Simulation summary

1. BaInAsO (No. 26), holes in the valence band: r2SCAN + SOC (remark: The undoped crystal's own electrons and holes change the coefficient by 10 μV/K or more up to 10¹⁸ per cm³ at 600 K and up to 10¹⁹ at 900 K, and the second set's often at heavier doping and lower temperature too. Those values hang on the gap, and on giving electrons and holes the same relaxation time. r2SCAN usually makes a gap too narrow. HSE06 gives these bands a gap of 1.08 eV) absolute Seebeck coefficient S(T = 600 K) at doping level N = 1e+18 cm⁻³ 588 uV/K, absolute Seebeck coefficient S(T = 600 K) at doping level N = 1e+19 cm⁻³ 404 uV/K, absolute Seebeck coefficient S(T = 600 K) at doping level N = 1e+20 cm⁻³ 214 uV/K, absolute Seebeck coefficient S(T = 600 K) at doping level N = 1e+21 cm⁻³ 62 uV/K
2. BaMg₂Pb₂ (No. 129), conduction electrons: r2SCAN + SOC (remark: The undoped crystal's own electrons and holes change the coefficient by 10 μV/K or more up to 10²⁰ per cm³ at 300 K, up to 10²¹ at 600 K and up to 10²¹ at 900 K, and the second set's often at heavier doping and lower temperature too. Those values hang on the overlap, and on giving electrons and holes the same relaxation time. r2SCAN can close a real gap. HSE06 gives these bands no gap) absolute Seebeck coefficient S(T = 600 K) at doping level N = 1e+18 cm⁻³ -36 uV/K, absolute Seebeck coefficient S(T = 600 K) at doping level N = 1e+19 cm⁻³ -36 uV/K, absolute Seebeck coefficient S(T = 600 K) at doping level N = 1e+20 cm⁻³ -32 uV/K, absolute Seebeck coefficient S(T = 600 K) at doping level N = 1e+21 cm⁻³ -7 uV/K
3. CaO2 (I4/mmm), holes: r2SCAN + SOC absolute Seebeck coefficient S(T = 600 K) at doping level N = 1e+18 cm⁻³ 813 uV/K, absolute Seebeck coefficient S(T = 600 K) at doping level N = 1e+19 cm⁻³ 615 uV/K, absolute Seebeck coefficient S(T = 600 K) at doping level N = 1e+20 cm⁻³ 417 uV/K, absolute Seebeck coefficient S(T = 600 K) at doping level N = 1e+21 cm⁻³ 223 uV/K
4. tetragonal scheelite BiVO₄ (No. 88), holes in the valence band: HSE06 + SOC absolute Seebeck coefficient S(T = 600 K) at doping level N = 1e+18 cm⁻³ 758 uV/K, absolute Seebeck coefficient S(T = 600 K) at doping level N = 1e+19 cm⁻³ 560 uV/K, absolute Seebeck coefficient S(T = 600 K) at doping level N = 1e+20 cm⁻³ 362 uV/K, absolute Seebeck coefficient S(T = 600 K) at doping level N = 1e+21 cm⁻³ 169 uV/K
5. ordered Hg₀.₇₅Cd₀.₂₅Se (No. 31), conduction electrons: HSE06 + SOC absolute Seebeck coefficient S(T = 600 K) at doping level N = 1e+18 cm⁻³ -154 uV/K, absolute Seebeck coefficient S(T = 600 K) at doping level N = 1e+19 cm⁻³ -73 uV/K
6. Sr2PbO4 (Pbam), electrons: r2SCAN + SOC absolute Seebeck coefficient S(T = 600 K) at doping level N = 1e+18 cm⁻³ -469 uV/K, absolute Seebeck coefficient S(T = 600 K) at doping level N = 1e+19 cm⁻³ -275 uV/K, absolute Seebeck coefficient S(T = 600 K) at doping level N = 1e+20 cm⁻³ -109 uV/K
7. CaAl₂O₄-II, conduction electrons: r2SCAN + SOC absolute Seebeck coefficient S(T = 600 K) at doping level N = 1e+18 cm⁻³ -476 uV/K, absolute Seebeck coefficient S(T = 600 K) at doping level N = 1e+19 cm⁻³ -281 uV/K, absolute Seebeck coefficient S(T = 600 K) at doping level N = 1e+20 cm⁻³ -112 uV/K
8. Y₂MgF₈ (No. 12), conduction electrons: r2SCAN + SOC absolute Seebeck coefficient S(T = 600 K) at doping level N = 1e+18 cm⁻³ -665 uV/K, absolute Seebeck coefficient S(T = 600 K) at doping level N = 1e+19 cm⁻³ -469 uV/K, absolute Seebeck coefficient S(T = 600 K) at doping level N = 1e+20 cm⁻³ -286 uV/K, absolute Seebeck coefficient S(T = 600 K) at doping level N = 1e+21 cm⁻³ -155 uV/K
9. Cd3O2Cl2 (P21/c), holes: r2SCAN + SOC absolute Seebeck coefficient S(T = 600 K) at doping level N = 1e+18 cm⁻³ 731 uV/K, absolute Seebeck coefficient S(T = 600 K) at doping level N = 1e+19 cm⁻³ 533 uV/K, absolute Seebeck coefficient S(T = 600 K) at doping level N = 1e+20 cm⁻³ 337 uV/K, absolute Seebeck coefficient S(T = 600 K) at doping level N = 1e+21 cm⁻³ 159 uV/K
10. LiClO₄ (No. 62), holes in the valence band: HSE06 + SOC absolute Seebeck coefficient S(T = 600 K) at doping level N = 1e+18 cm⁻³ 788 uV/K, absolute Seebeck coefficient S(T = 600 K) at doping level N = 1e+19 cm⁻³ 590 uV/K, absolute Seebeck coefficient S(T = 600 K) at doping level N = 1e+20 cm⁻³ 392 uV/K, absolute Seebeck coefficient S(T = 600 K) at doping level N = 1e+21 cm⁻³ 197 uV/K
11. TaRhGe (No. 62), conduction electrons: HSE06 + SOC absolute Seebeck coefficient S(T = 600 K) at doping level N = 1e+18 cm⁻³ 12 uV/K, absolute Seebeck coefficient S(T = 600 K) at doping level N = 1e+19 cm⁻³ 12 uV/K, absolute Seebeck coefficient S(T = 600 K) at doping level N = 1e+20 cm⁻³ 8 uV/K, absolute Seebeck coefficient S(T = 600 K) at doping level N = 1e+21 cm⁻³ -24 uV/K
12. AgTaO₃ (No. 161), holes in the valence band: HSE06 + SOC absolute Seebeck coefficient S(T = 600 K) at doping level N = 1e+18 cm⁻³ 853 uV/K, absolute Seebeck coefficient S(T = 600 K) at doping level N = 1e+19 cm⁻³ 655 uV/K, absolute Seebeck coefficient S(T = 600 K) at doping level N = 1e+20 cm⁻³ 457 uV/K, absolute Seebeck coefficient S(T = 600 K) at doping level N = 1e+21 cm⁻³ 261 uV/K
13. Sr3MgSb2O9 (P-3m1), electrons: HSE06 + SOC absolute Seebeck coefficient S(T = 600 K) at doping level N = 1e+18 cm⁻³ -429 uV/K, absolute Seebeck coefficient S(T = 600 K) at doping level N = 1e+19 cm⁻³ -236 uV/K, absolute Seebeck coefficient S(T = 600 K) at doping level N = 1e+20 cm⁻³ -83 uV/K
14. Y₃Si₆N₁₁ (No. 100), conduction electrons: HSE06 + SOC absolute Seebeck coefficient S(T = 600 K) at doping level N = 1e+18 cm⁻³ -724 uV/K, absolute Seebeck coefficient S(T = 600 K) at doping level N = 1e+19 cm⁻³ -526 uV/K, absolute Seebeck coefficient S(T = 600 K) at doping level N = 1e+20 cm⁻³ -328 uV/K, absolute Seebeck coefficient S(T = 600 K) at doping level N = 1e+21 cm⁻³ -133 uV/K
15. LaTa3O9 (C2/m), holes: HSE06 + SOC absolute Seebeck coefficient S(T = 600 K) at doping level N = 1e+18 cm⁻³ 765 uV/K, absolute Seebeck coefficient S(T = 600 K) at doping level N = 1e+19 cm⁻³ 566 uV/K, absolute Seebeck coefficient S(T = 600 K) at doping level N = 1e+20 cm⁻³ 368 uV/K, absolute Seebeck coefficient S(T = 600 K) at doping level N = 1e+21 cm⁻³ 171 uV/K
16. SrGe4O9 (P321), holes: r2SCAN + SOC (remark: The holes are so heavy that they may hop rather than move in bands, which the calculation assumes) absolute Seebeck coefficient S(T = 600 K) at doping level N = 1e+18 cm⁻³ 830 uV/K, absolute Seebeck coefficient S(T = 600 K) at doping level N = 1e+19 cm⁻³ 631 uV/K, absolute Seebeck coefficient S(T = 600 K) at doping level N = 1e+20 cm⁻³ 433 uV/K, absolute Seebeck coefficient S(T = 600 K) at doping level N = 1e+21 cm⁻³ 231 uV/K
17. Hg₂Ge₂AsP₃ (No. 5), conduction electrons: HSE06 + SOC absolute Seebeck coefficient S(T = 600 K) at doping level N = 1e+18 cm⁻³ -204 uV/K, absolute Seebeck coefficient S(T = 600 K) at doping level N = 1e+19 cm⁻³ -77 uV/K
18. CuIn3P2Te2 (P-4m2), holes: HSE06 + SOC absolute Seebeck coefficient S(T = 600 K) at doping level N = 1e+18 cm⁻³ 513 uV/K, absolute Seebeck coefficient S(T = 600 K) at doping level N = 1e+19 cm⁻³ 325 uV/K, absolute Seebeck coefficient S(T = 600 K) at doping level N = 1e+20 cm⁻³ 178 uV/K, absolute Seebeck coefficient S(T = 600 K) at doping level N = 1e+21 cm⁻³ 79 uV/K
19. ilmenite TiSnO₃, conduction electrons: r2SCAN + SOC (remark: The undoped crystal's own electrons and holes change the coefficient by 10 μV/K or more up to 10¹⁸ per cm³ at 900 K, and the second set's often at heavier doping and lower temperature too. Those values hang on the gap, and on giving electrons and holes the same relaxation time. r2SCAN usually makes a gap too narrow. HSE06 gives these bands a gap of 1.88 eV) absolute Seebeck coefficient S(T = 600 K) at doping level N = 1e+18 cm⁻³ -793 uV/K, absolute Seebeck coefficient S(T = 600 K) at doping level N = 1e+19 cm⁻³ -594 uV/K, absolute Seebeck coefficient S(T = 600 K) at doping level N = 1e+20 cm⁻³ -396 uV/K, absolute Seebeck coefficient S(T = 600 K) at doping level N = 1e+21 cm⁻³ -196 uV/K
20. Mg₂CdZnS₄ (No. 121), holes in the valence band: r2SCAN + SOC absolute Seebeck coefficient S(T = 600 K) at doping level N = 1e+18 cm⁻³ 739 uV/K, absolute Seebeck coefficient S(T = 600 K) at doping level N = 1e+19 cm⁻³ 541 uV/K, absolute Seebeck coefficient S(T = 600 K) at doping level N = 1e+20 cm⁻³ 345 uV/K, absolute Seebeck coefficient S(T = 600 K) at doping level N = 1e+21 cm⁻³ 163 uV/K
21. ZnAlON (No. 26), holes in the valence band: r2SCAN + SOC absolute Seebeck coefficient S(T = 600 K) at doping level N = 1e+18 cm⁻³ 698 uV/K, absolute Seebeck coefficient S(T = 600 K) at doping level N = 1e+19 cm⁻³ 500 uV/K, absolute Seebeck coefficient S(T = 600 K) at doping level N = 1e+20 cm⁻³ 308 uV/K, absolute Seebeck coefficient S(T = 600 K) at doping level N = 1e+21 cm⁻³ 137 uV/K
22. Ba₂Bi₂S₅ (No. 12), holes in the valence band: r2SCAN + SOC (remark: The undoped crystal's own electrons and holes change the coefficient by 10 μV/K or more up to 10¹⁸ per cm³ at 900 K, and the second set's often at heavier doping and lower temperature too. Those values hang on the gap, and on giving electrons and holes the same relaxation time. r2SCAN usually makes a gap too narrow. HSE06 gives these bands a gap of 1.28 eV) absolute Seebeck coefficient S(T = 600 K) at doping level N = 1e+18 cm⁻³ 644 uV/K, absolute Seebeck coefficient S(T = 600 K) at doping level N = 1e+19 cm⁻³ 447 uV/K, absolute Seebeck coefficient S(T = 600 K) at doping level N = 1e+20 cm⁻³ 261 uV/K, absolute Seebeck coefficient S(T = 600 K) at doping level N = 1e+21 cm⁻³ 127 uV/K
23. CaHfGe₂O₇ (No. 5), conduction electrons: r2SCAN + SOC absolute Seebeck coefficient S(T = 600 K) at doping level N = 1e+18 cm⁻³ -485 uV/K, absolute Seebeck coefficient S(T = 600 K) at doping level N = 1e+19 cm⁻³ -290 uV/K, absolute Seebeck coefficient S(T = 600 K) at doping level N = 1e+20 cm⁻³ -118 uV/K
24. LaYCu₂O₂Se₂ (No. 99), holes in the valence band: r2SCAN + SOC absolute Seebeck coefficient S(T = 600 K) at doping level N = 1e+18 cm⁻³ 658 uV/K, absolute Seebeck coefficient S(T = 600 K) at doping level N = 1e+19 cm⁻³ 460 uV/K, absolute Seebeck coefficient S(T = 600 K) at doping level N = 1e+20 cm⁻³ 272 uV/K, absolute Seebeck coefficient S(T = 600 K) at doping level N = 1e+21 cm⁻³ 114 uV/K
25. SrBiS2F (P4/nmm), electrons: r2SCAN + SOC (remark: The undoped crystal's own electrons and holes change the coefficient by 10 μV/K or more up to 10¹⁸ per cm³ at 600 K and up to 10¹⁹ at 900 K, and the second set's often at heavier doping and lower temperature too. Those values hang on the gap, and on giving electrons and holes the same relaxation time. r2SCAN usually makes a gap too narrow. HSE06 gives these bands a gap of 0.70 eV) absolute Seebeck coefficient S(T = 600 K) at doping level N = 1e+18 cm⁻³ -362 uV/K, absolute Seebeck coefficient S(T = 600 K) at doping level N = 1e+19 cm⁻³ -335 uV/K, absolute Seebeck coefficient S(T = 600 K) at doping level N = 1e+20 cm⁻³ -145 uV/K, absolute Seebeck coefficient S(T = 600 K) at doping level N = 1e+21 cm⁻³ -39 uV/K
26. NiRhAs (No. 129), holes in the valence band: r2SCAN + SOC (remark: The undoped crystal's own electrons and holes change the coefficient by 10 μV/K or more up to 10²¹ per cm³ at 300 K, up to 10²¹ at 600 K and up to 10²¹ at 900 K, and the second set's often at heavier doping and lower temperature too. Those values, of which some even have their sign reversed, hang on the overlap, and on giving electrons and holes the same relaxation time. r2SCAN can close a real gap. HSE06 gives these bands no gap) absolute Seebeck coefficient S(T = 600 K) at doping level N = 1e+18 cm⁻³ -10 uV/K, absolute Seebeck coefficient S(T = 600 K) at doping level N = 1e+19 cm⁻³ -10 uV/K, absolute Seebeck coefficient S(T = 600 K) at doping level N = 1e+20 cm⁻³ -10 uV/K, absolute Seebeck coefficient S(T = 600 K) at doping level N = 1e+21 cm⁻³ -12 uV/K
27. PrRh₃C (No. 221), conduction electrons: r2SCAN + SOC (remark: The undoped crystal's own electrons and holes change the coefficient by 10 μV/K or more up to 10²¹ per cm³ at 300 K, up to 10²¹ at 600 K and up to 10²¹ at 900 K, and the second set's often at heavier doping and lower temperature too. Those values hang on the overlap, and on giving electrons and holes the same relaxation time. r2SCAN can close a real gap. In the DFT code and without spin-orbit coupling, HSE06 gives these bands no gap) absolute Seebeck coefficient S(T = 600 K) at doping level N = 1e+18 cm⁻³ -11 uV/K, absolute Seebeck coefficient S(T = 600 K) at doping level N = 1e+19 cm⁻³ -11 uV/K, absolute Seebeck coefficient S(T = 600 K) at doping level N = 1e+20 cm⁻³ -12 uV/K, absolute Seebeck coefficient S(T = 600 K) at doping level N = 1e+21 cm⁻³ -13 uV/K
28. CoIn₃ (No. 136), holes in the valence band: r2SCAN + SOC (remark: The undoped crystal's own electrons and holes change the coefficient by 10 μV/K or more up to 10²¹ per cm³ at 300 K, up to 10²¹ at 600 K and up to 10²¹ at 900 K, and the second set's often at heavier doping and lower temperature too. Those values, of which some even have their sign reversed, hang on the overlap, and on giving electrons and holes the same relaxation time) absolute Seebeck coefficient S(T = 600 K) at doping level N = 1e+18 cm⁻³ -21 uV/K, absolute Seebeck coefficient S(T = 600 K) at doping level N = 1e+19 cm⁻³ -21 uV/K, absolute Seebeck coefficient S(T = 600 K) at doping level N = 1e+20 cm⁻³ -21 uV/K, absolute Seebeck coefficient S(T = 600 K) at doping level N = 1e+21 cm⁻³ -24 uV/K
29. Ag₂Ga₂Se₃S (No. 5), conduction electrons: HSE06 + SOC absolute Seebeck coefficient S(T = 600 K) at doping level N = 1e+18 cm⁻³ -336 uV/K, absolute Seebeck coefficient S(T = 600 K) at doping level N = 1e+19 cm⁻³ -156 uV/K, absolute Seebeck coefficient S(T = 600 K) at doping level N = 1e+20 cm⁻³ -48 uV/K
30. Sr₂CaMoO₆ (No. 225), conduction electrons: r2SCAN + SOC absolute Seebeck coefficient S(T = 600 K) at doping level N = 1e+18 cm⁻³ -720 uV/K, absolute Seebeck coefficient S(T = 600 K) at doping level N = 1e+19 cm⁻³ -522 uV/K, absolute Seebeck coefficient S(T = 600 K) at doping level N = 1e+20 cm⁻³ -326 uV/K, absolute Seebeck coefficient S(T = 600 K) at doping level N = 1e+21 cm⁻³ -146 uV/K
31. ordered Cd₀.₂₅Zn₀.₇₅O (No. 156), conduction electrons: HSE06 + SOC absolute Seebeck coefficient S(T = 600 K) at doping level N = 1e+18 cm⁻³ -401 uV/K, absolute Seebeck coefficient S(T = 600 K) at doping level N = 1e+19 cm⁻³ -212 uV/K, absolute Seebeck coefficient S(T = 600 K) at doping level N = 1e+20 cm⁻³ -72 uV/K
32. AgBiOS (No. 129), conduction electrons: HSE06 + SOC absolute Seebeck coefficient S(T = 600 K) at doping level N = 1e+18 cm⁻³ -431 uV/K, absolute Seebeck coefficient S(T = 600 K) at doping level N = 1e+19 cm⁻³ -241 uV/K, absolute Seebeck coefficient S(T = 600 K) at doping level N = 1e+20 cm⁻³ -101 uV/K